First-principles data

compound & space group & system & theory & remark & result \\
\hline
ordered Al$_{0.5}$Ga$_{1.5}$S$_2$Se & Cm & - & r²SCAN-L & - & ΔE$_f$ -0.9 eV per atom \\
Ta$_2$Nb$_4$As$_3$P$_3$ & Cm & - & GGA-PBEsol & - & density of states within about 0.4 eV of the Fermi energy 0.247 states/eV per atom \\
CoAuAgSn2 & P3m1 & (11-20) surface, 8.7 Å film & GGA-PBEsol & - & density of states within about 0.2 eV of the Fermi energy 0.577 states/eV per atom; spin polarization P close to the Fermi level -1.29 %; maximum site-projected spin moment 0.224 μ_B \\
Ga$_7$P$_6$As & R3m & $\mathrm{Ge_{Ga}}$ center (site 6 of 7), 1 in 21 & r²SCAN & - & calculated largest E$_g$ near the Fermi energy 1.172 eV; calculated energy of the lowest unoccupied state relative to the highest occupied state 0.000 eV \\
PtSnNb$_2$S$_8$ & - & $\mathrm{Pt_{Nb}}^{0}$ center (site 2 of 2) in a sheet, 36-atom cell & mBEEF & - & E$_{vac}$ − E$_F$ 6.0 eV \\
La$_2$Ru$_2$Zn & C2/m & $\mathrm{La_{Ru}}^{0}$ center, 30-atom cell & r²SCAN & - & mean outward displacement of first-shell atoms from the defect site 0.161 Å; largest host-atom relaxation distance 0.378 Å \\
ordered Cd$_{0.5}$Hg$_{0.5}$S$_{0.5}$Te$_{0.5}$ & I2$_1$2$_1$2$_1$ & - & HSE & - & calculated largest E$_g$ near the Fermi energy 0.660 eV; calculated energy of the lowest unoccupied state relative to the highest occupied state 0.660 eV \\
PbSi$_3$C$_2$Ge$_2$ & Fmm2 & - & TASK & - & density of states within about 0.4 eV of the Fermi energy 0.242 states/eV per atom \\
EuFCl & P4/nmm & - & r²SCAN & - & volume per atom 19 A^3/atom \\
V$_2$Ni$_3$PtSi$_6$ & Fmm2 & - & GGA-PBEsol & - & calculated E$_g$ 0.0 eV \\
Au$_8$ZnAl$_2$ & P$\bar{1}$ & - & r²SCAN+SOC & doubtful: it includes the strain energy of another functional's geometry & ΔE$_f$ -0.2 eV per atom \\
MgY$_4$Ga$_3$ & P4/mmm & $\mathrm{Cd_{Mg}}$ center, 1 in 4 & HSE & - & substitution energy -0.5 eV \\
Rb$_2$MnCu$_2$Te$_4$ & - & (110)-oriented film, about 8 Å thick (on the ordered crystal's own axes) & r²SCAN & - & maximum site-projected spin moment 3.833 μ_B \\
Au$_2$SnSb & R3m & - & r²SCAN & - & volume per atom 24 A^3/atom \\
MgY$_2$In$_9$ & P4/mmm & $\mathrm{Y_{In}}^{0}$ center (site 1 of 4), 24-atom cell & HSE12s & - & density of states within about 0.4 eV of the Fermi energy 0.431 states/eV per atom \\
Sr4Au2N & I4/mmm & neutral Au-on-Sr antisite (14-fold site), 35-atom cell & HSE12s & - & density of states within about 0.4 eV of the Fermi energy 0.413 states/eV per atom \\